{"formula": "ScTi₂Ga₄", "sg": "I4/mmm", "case": "(101) slab, slab thickness = 16.6 Å", "xc": "DFT-PBEsol", "WF [eV]": 4.51}
{"formula": "LuSc₃H₄O₄Se₄", "sg": "Cm", "xc": "MACE-MPA-0+D3(BJ) (machine-learned potential)", "S-wave velocity of the polycrystalline material [km/s]": 2.535, "θ_D from the mean sound velocity [K]": 347.8}
{"formula": "FePtPdNi₅", "sg": "Amm2", "xc": "optPBE-vdW", "remark": "doubtful: the average over energy may be far from the value at the Fermi level itself, and can even change the other way", "spin polarization near the Fermi level [%]": -46.73}
{"formula": "Hf5AgSn3", "sg": "P63/mcm", "case": "Y substituting for Hf (7-fold site), 1 in 20", "xc": "r²SCAN+SOC", "remark": "doubtful: it includes the strain energy of another functional's geometry", "ΔE_sub [eV]": -0.52}
{"formula": "ZrTaSi", "sg": "P4/nmm", "xc": "optB88-vdW", "remark": "doubtful", "mean density of states in a window of roughly ±0.2 eV centred on E_F [states/eV per atom]": 0.396}
{"formula": "BaAuZnGa₂", "sg": "I4̄m2", "case": "(100) slab, slab thickness = 6.9 Å", "xc": "N12", "WF [eV]": 2.98}
{"formula": "MgCu₂SiS₃Se", "sg": "Cm", "case": "Br_S center (site 2 of 2), on 1 of 12 sublattice sites", "xc": "DFT-PBEsol", "remark": "doubtful", "calculated largest gap near E_F [eV]": 0.632}
{"formula": "Pb₇S₄Se₃", "sg": "P1", "case": "I_Se center (site 2 of 3), on 1 of 6 sublattice sites", "xc": "DFT-HSE06", "calculated largest gap near E_F [eV]": 0.621, "calculated gap between the highest occupied and lowest unoccupied levels [eV]": 0.000}
{"formula": "ZnCd₃Se₄", "sg": "P4̄3m", "case": "In_Zn center, on 1 of 4 sublattice sites", "xc": "DFT-r2SCAN", "ΔE_sub [eV]": 1.03}
{"formula": "MoRuGe₄", "sg": "P2₁/m", "case": "(100) slab, slab thickness = 18.9 Å", "xc": "OFR2", "remark": "doubtful: it includes the strain energy of another functional's geometry", "specific surface energy [J/m²]": 1.26}
{"formula": "TaMo2Se4S2", "sg": "Cm", "xc": "r²SCAN+D3(BJ)", "average bond length from Se to its 3 closest atoms [Å]": 2.542, "average bond length from S to its 3 closest atoms [Å]": 2.430}
{"formula": "In4AlP4Sb", "sg": "Cm", "case": "(11-20) surface, 8.4 Å film", "xc": "r²SCAN+D3(BJ)", "remark": "doubtful: it includes the strain energy of another functional's geometry", "specific surface energy [J/m²]": 0.68}
{"formula": "Sc₂FeCo₃", "sg": "R3̄m", "xc": "DFT-r2SCAN", "a-axis length [Å]": 4.969, "cell length c [Å]": 11.70}
{"formula": "Sc₃Te₂Se₂", "sg": "C2/m", "case": "(110) slab, slab thickness = 7.4 Å", "xc": "MACE-MPA-0 (machine-learned potential)", "specific surface energy [J/m²]": 0.53}
{"formula": "BaSrW₂O₈", "sg": "I4̄m2", "case": "(100) slab, slab thickness = 7.8 Å", "xc": "DFT-HSE06", "calculated E_g^dir [eV]": 6.367}
{"formula": "PdZrMoSe₆", "sg": "Cm", "case": "V_Se⁰ center (site 4 of 6), 27-atom supercell, referenced to the pure elements", "xc": "r²SCAN+rVV10", "defect formation enthalpy ΔH_f [eV]": 1.09}
{"formula": "Cu₂ZnSiS₃Te", "sg": "Cm", "case": "(010) slab, slab thickness = 11.3 Å", "xc": "DFT-HSE06", "calculated E_g^dir [eV]": 2.678}
{"formula": "V4AgGaC2", "sg": "P-6m2", "case": "(11-20) surface, 4.3 Å film", "xc": "DFT-HSE06", "WF [eV]": 3.92}
{"formula": "Cs₅Na₃Te₈", "sg": "Cm", "xc": "SG4", "ΔE_f [eV/atom]": -0.72}
{"formula": "SiC2N4", "sg": "Pn-3m", "xc": "DFT (LDA)", "median optical excitation energy [eV]": 6.012}
{"formula": "RuB", "sg": "P6̄m2", "case": "(112̄0) slab, slab thickness = 9.9 Å", "xc": "DFT-PBEsol", "specific surface energy [J/m²]": 3.41}
{"formula": "BaCaBiBr", "sg": "R3̄m", "case": "(101̄1) slab, slab thickness = 9.0 Å", "xc": "DFT-r2SCAN", "calculated E_g^dir [eV]": 2.024}
{"formula": "Ti₃Sb", "sg": "Pm3̄m", "xc": "OFR2", "mean density of states in a window of roughly ±0.2 eV centred on E_F [states/eV per atom]": 1.400, "average band velocity magnitude at E_F [10⁵ m/s]": 2.288}
{"formula": "Sr₂ZnGeN", "sg": "P2₁/m", "case": "(010) slab, slab thickness = 7.5 Å", "xc": "r²SCAN+D3(BJ)-ATM", "specific surface energy [J/m²]": 1.11}
{"formula": "LaCr₆S₈", "sg": "R3̄", "case": "Se_S center (3-fold site), on 1 of 16 sublattice sites", "xc": "rVV10", "remark": "doubtful: it includes the strain energy of another functional's geometry", "ΔE_sub [eV]": 1.06}
{"formula": "RuRh₂Ga₃", "sg": "P3̄m1", "case": "V_Ga⁰ center (next to 7 Rh and 1 Ru), 36-atom supercell, referenced to the pure elements", "xc": "PET-MAD-S 1.6 (machine-learned potential)", "defect formation enthalpy ΔH_f [eV]": 2.10}
{"formula": "Fe₃Ni₂₀B₆", "sg": "Fm3̄m", "xc": "mTASK", "mean density of states in a window of roughly ±0.4 eV centred on E_F [states/eV per atom]": 0.600, "spin polarization near the Fermi level [%]": -39.53, "maximum local spin moment [Bohr magnetons]": 3.622}
{"formula": "VP", "sg": "I4₁md", "case": "(100) slab, slab thickness = 14.1 Å", "xc": "DFT (LDA)", "WF [eV]": 4.92}
{"formula": "EuZnSbF", "case": "(100) slab, thickness of about 8 Å, with substitution of the outermost Sb by Bi", "xc": "DFT-r2SCAN", "maximum local spin moment [Bohr magnetons]": 6.577}
{"formula": "InSb₃SeTe₅", "sg": "R3m", "case": "V_Te⁰ center (site 4 of 5), 40-atom host supercell", "xc": "rev-vdW-DF2", "mean density of states in a window of roughly ±0.4 eV centred on E_F [states/eV per atom]": 0.225}
{"formula": "La2Pt6Zn", "sg": "P-3m1", "case": "(0001) surface, 12.1 Å film", "xc": "BEEF-vdW", "mean density of states in a window of roughly ±0.2 eV centred on E_F [states/eV per atom]": 0.256}
{"formula": "Ti₂NbGe₂", "sg": "P4/mbm", "xc": "HISS", "mean density of states in a window of roughly ±0.4 eV centred on E_F [states/eV per atom]": 0.366}